Crystal, Space group, System, Functional, Remark, Result
BiSbTe3, "P2/m, no. 10", "point defect Ba_Sb, chemically ordered alloy, elemental reservoirs (Δμi = 0 for all species)", DFT-HSE06, an unsure finite-size correction; not checked against measurements, formation energy with Fermi level in mid gap -3.10 eV; most stable charge with Fermi level in mid gap -1 e; formation energy with Fermi level at valence band top (charge -1) -2.78 eV
GaAl3P4, P-43m, "C on Ga's site, an ordered alloy, with the pure elements as reservoirs", rev-vdW-DF2 with HSE06 band edges, not checked against measurements, formation energy with Fermi level in mid gap 4.04 eV; most stable charge with Fermi level in mid gap 1 e
indium antimonide-I, -, "point defect Ba_In, μi = μi(pure element) for every species", rev-vdW-DF2 with HSE06 band edges, an unsure finite-size correction; not converged with the cell's size; not checked against measurements, formation energy with Fermi level in mid gap -0.17 eV; most stable charge with Fermi level in mid gap 1 e
GaAlSb2, P-4m2, "Bi on Al's site, an ordered alloy, with the pure elements as reservoirs", r2SCAN+rVV10 with HSE06 band edges, not checked against measurements, formation energy with Fermi level in mid gap 1.84 eV; most stable charge with Fermi level in mid gap 1 e
HfZrO4 (HZO), "Cmmm, no. 65", "point defect Cd_Zr, μi = μi(pure element) for every species", r2SCAN with HSE06 band edges, not checked against measurements, formation energy with Fermi level in mid gap 7.66 eV; most stable charge with Fermi level in mid gap -2 e
1T-HfS2, P-3m1, "I on S's site, with the pure elements as reservoirs", r2SCAN+rVV10 with HSE06 band edges, not converged with the cell's size; not checked against measurements, formation energy with Fermi level in mid gap 0.67 eV; most stable charge with Fermi level in mid gap 1 e
MgZnSe2, P-4m2, "Ga on Mg's site, an ordered alloy, with the pure elements as reservoirs", rev-vdW-DF2 with HSE06 band edges, not checked against measurements, formation energy with Fermi level in mid gap 1.28 eV; most stable charge with Fermi level in mid gap 1 e
As2Se3 (arsenic triselenide), "C2/m, no. 12", "point defect Mn_i, μi = μi(pure element) for every species", DFT-HSE06, a lower state may be missing; a hybrid suits this metal reservoir poorly; not checked against measurements, formation energy with Fermi level in mid gap -1.38 eV; most stable charge with Fermi level in mid gap 2 e; formation energy with Fermi level at valence band top (charge +2) -2.40 eV; formation energy with Fermi level at valence band top (charge -1) 0.21 eV
Al4Sb3As, "P-43m, no. 215", "point defect Rh_Al, chemically ordered alloy, elemental reservoirs (Δμi = 0 for all species)", DFT-HSE06, a lower state may be missing; a hybrid suits this metal reservoir poorly; not checked against measurements, formation energy with Fermi level in mid gap 1.41 eV; most stable charge with Fermi level in mid gap 0.00 e; formation energy with Fermi level at valence band top (charge +1) 1.09 eV; formation energy with Fermi level at valence band top (charge 0) 1.41 eV
Dy2O3 (dysprosium oxide), "Ia-3, no. 206", "point defect Mg_Dy, Wyckoff 8a site with 6 O neighbours, mean distance 2.28 Å, chemical potentials set to the elemental phases", r2SCAN with HSE06 band edges, the guest's 4f shell is frozen; not checked against measurements, formation energy with Fermi level in mid gap 3.85 eV
rhombohedral antimony telluride, -, "point defect Bi_Sb, μi = μi(pure element) for every species", r2SCAN+rVV10 with HSE06 band edges, an unsure finite-size correction; not checked against measurements, formation energy with Fermi level in mid gap -0.32 eV; most stable charge with Fermi level in mid gap 0.00 e
Si2CN4 (silicon carbodiimide nitride), "Aea2, no. 41", "point defect Co_Si, μi = μi(pure element) for every species", DFT-HSE06, a hybrid suits this metal reservoir poorly; not checked against measurements, formation energy with Fermi level in mid gap 3.68 eV; most stable charge with Fermi level in mid gap -2 e; formation energy with Fermi level at valence band top (charge +1) 5.56 eV; formation energy with Fermi level at valence band top (charge 0) 5.75 eV; formation energy with Fermi level at valence band top (charge -1) 6.67 eV; formation energy with Fermi level at valence band top (charge -2) 9.46 eV